Computed values

Formula; Symmetry; Case; Theory; Remark; Result
Pd3Sr2AsP2; #71; As_i[0] center, simulation box of 32 atoms; BEEF-vdW; -; DOS within ~0.4 eV of EF 0.343 states/eV per atom
Ge2Te3; -; sheet; hybrid DFT (HSE06); -; DOS within ~0.4 eV of EF 0.340 states/eV per atom
MoTa7; #65; Hf_Ta center (next to 8 Ta), dopant: Hf, 14.3%; rev-vdW-DF2; -; DOS within ~0.4 eV of EF 1.221 states/eV per atom
CuCa2Ge2; #12; -; BEEF-vdW; -; DOS within ~0.4 eV of EF 0.349 states/eV per atom
Cu11Sb3; #6; -; HISS; -; DOS within ~0.4 eV of EF 0.169 states/eV per atom
Pd5Mg; #155; Au_Pd center (next to 2 Mg and 10 Pd), on 1 of 20 sublattice sites; DFT (LDA); -; DOS within ~0.4 eV of EF 1.222 states/eV per atom
Ca2LaAl9; C2/m; neutral La interstitial, 36-atom cell; hybrid DFT (HSE06); -; DOS within ~0.4 eV of EF 0.355 states/eV per atom
MgMnIn4Se3S5; Cm; -; DFT-PBEsol; -; "DOS within ~0.4 eV of EF 0.118 states/eV per atom; spin polarization near the Fermi level 70.26 %; largest local magnetic moment (spin contribution) 4.109 μB; energy of mixing ΔE_mix (reference states: MgMnIn4S8 and MgMnIn4Se8, both in space group R3m) 11.99 meV/atom"
Pt12Mn3Hf; #123; Vac_Pt[0] center (site 4 of 5), simulation box of 32 atoms; r²SCAN+rVV10; -; "DOS within ~0.4 eV of EF 0.628 states/eV per atom; spin polarization near the Fermi level 15.79 %; cell spin magnetic moment 27.51 μB; largest local magnetic moment (spin contribution) 4.208 μB"
In4Co2La3; #143; Zn_In center (next to 3 In and 6 La), on 1 of 12 sublattice sites; DFT (LDA); doubtful: the result may owe much to the strain of another method's geometry; DOS within ~0.4 eV of EF 0.839 states/eV per atom
Sc5Ge3; P63/mcm; W substituting for Sc (8-fold site), 1 in 20; DFT-PBEsol; -; DOS within ~0.4 eV of EF 0.691 states/eV per atom
Sn3Cu4Au; #25; Ag_Au center, on 1 of 4 sublattice sites; hybrid DFT (HSE06); -; DOS within ~0.4 eV of EF 0.315 states/eV per atom
Sn3Pt2; #194; Rh_Pt center, dopant: Rh, 25%; hybrid DFT (HSE06); -; DOS within ~0.4 eV of EF 0.257 states/eV per atom
Rh6MnTi5; #10; Vac_Ti[0] center (next to 8 Rh and 4 Ti), simulation box of 24 atoms; HISS; -; "DOS within ~0.4 eV of EF 0.345 states/eV per atom; spin polarization near the Fermi level 16.64 %; cell spin magnetic moment 10.45 μB; largest local magnetic moment (spin contribution) 4.426 μB"
MoHf4C3N2; #166; B_N center, on 1 of 6 sublattice sites; DFT (r2SCAN); -; DOS within ~0.4 eV of EF 0.241 states/eV per atom
InMg2SrGe; #107; Vac_Sr[0] center, simulation box of 25 atoms; optB88-vdW; -; DOS within ~0.4 eV of EF 0.289 states/eV per atom
Ir7Ti4Si6; #229; -; DFT (LDA); -; DOS within ~0.4 eV of EF 0.688 states/eV per atom
CoPt3Ni2Si6; P4mm; -; DFT-PBEsol; -; DOS within ~0.4 eV of EF 0.269 states/eV per atom
TaTiV2Si2; P4mm; -; hybrid DFT (HSE06); -; DOS within ~0.4 eV of EF 0.312 states/eV per atom
Ag3BiTe4; C2/m; neutral Te vacancy (next to 4 Ag and 2 Bi), 24-atom cell; hybrid DFT (HSE06); -; DOS within ~0.4 eV of EF 0.304 states/eV per atom
PdHf7N8; #1; intermediate pair; HSE12s; doubtful: a label or description may not fit the structure that was computed; DOS within ~0.4 eV of EF 0.183 states/eV per atom
IrTi4Zr; #12; Ag_Ti center (13-fold site), on 1 of 24 sublattice sites; hybrid DFT (HSE06); -; DOS within ~0.4 eV of EF 0.609 states/eV per atom
PdPtF5; #15; Pt_Pd[0] center, simulation box of 28 atoms; DFT-PBEsol; -; DOS within ~0.4 eV of EF 0.443 states/eV per atom
Ti4V3C3N4; R3m; Sn substituting for Ti (site 1 of 4), 25% Sn; DFT (LDA); -; DOS within ~0.4 eV of EF 0.471 states/eV per atom